| Crystal | Space group | Functional | Result | measured |
|---|---|---|---|---|
| Mn2CoNi9 | P4/mmm, #123 | r2SCAN meta-GGA | elastic tensor component C11 258 GPa; elastic tensor component C12 144 GPa; elastic tensor component C13 159 GPa; elastic tensor component C33 276 GPa; elastic tensor component C44 144 GPa; elastic tensor component C66 138 GPa | - |
| C4H4Cl6Ga2N2 | P21/c, #14 | r2SCAN+rVV10 | hole effective mass mh* at 20° from [001] 4.7 m₀; hole effective mass along b 7.5 m₀; hole effective mass at 20 degrees from the direction perpendicular to the bc plane 10 m₀ | - |
| MnTeS | F-43m, #216 | r2SCAN meta-GGA | 3d-projected electron count per Mn site in the occupied bands 5.4; occupied Mn 3d band center relative to the valence band maximum -3.58 eV; 5s-projected electron count per Te site in the occupied bands 1.9; occupied Te 5s band center relative to the valence band maximum -11.45 eV; 5p-projected electron count per Te site in the occupied bands 4.2; occupied Te 5p band center relative to the valence band maximum -3.07 eV | - |
| CrPt8Cu2 | C2/m, #12 | r2SCAN meta-GGA | ωp 2.57 eV; rms band velocity at the Fermi level 2.08 ×10⁵ m/s; interconnect figure of merit ρλ 18.0 ×10⁻¹⁶ Ω m²; minimum plasma frequency 2.46 eV; ωp,max 2.67 eV; best-axis ρλ 16.2 ×10⁻¹⁶ Ω m² | - |
| Ta3W | P2/m, #10 | r2SCAN meta-GGA | unscreened plasma energy of the conduction electrons 7.28 eV; smallest principal value of unscreened ħω_p 6.78 eV; lowest plasmon energy 23.33 eV; opaque-surface solar absorptance α_sol 35 %; luminous transmittance of a 10 nm thick film 27 %; spectral width of the hyperbolic regime 0.00 eV | - |
| LaVO2(IO3)4·H2O | P21 | r2SCAN meta-GGA | abs(CQ) for V 9.02 MHz; highest-frequency V NQR line 1.83 MHz | - |
| CoPd6Au | P4/mmm | r2SCAN + SOC | MAE per unit volume 1.13 MJ/m³; magnetocrystalline energy 0.84 meV per magnetic atom; μ₀H_a 7.4 T; magnetic hardness parameter κ 3.11; theoretical (BH)_max 29 kJ/m³; spin-only saturation magnetization μ₀M_s 0.38 T | - |
| potassium perrhenate | I41/a, #88 | r2SCAN meta-GGA | K0 25 GPa | bulk modulus 18 GPa |
| La2Rh3CuAs4 | P-4m2, #115 | r2SCAN meta-GGA | minimum rhodium–arsenic bond distance d_min 2.45 Å; minimum copper–arsenic bond distance d_min 2.53 Å; minimum lanthanum–arsenic bond distance d_min 3.27 Å | - |
| Ba2BeO3 | Cmce, #64 | r2SCAN meta-GGA | electron density-of-states effective mass 1.6 m₀; Nc at 300 K 5.1e+19 cm^-3; energy separation to the next conduction band 0.00 eV; mh* 2.0 m₀; hole DOS mass mdh 4.3 m₀; Nv at 300 K 2.2e+20 cm^-3 | - |
| Cs2PtCl3F | Amm2 | r2SCAN+rVV10 | average net Bader charge per Cs atom 0.88 e; average net Bader charge per Pt atom 0.66 e; average net Bader charge per Cl atom -0.56 e; average net Bader charge per F atom -0.73 e | - |
| TaFe4Ni15 | P4/mmm, #123 | r2SCAN meta-GGA | minimum iron–nickel bond distance d_min 2.46 Å; shortest Ni–Ni bond length 2.48 Å; minimum tantalum–nickel bond distance d_min 2.51 Å | - |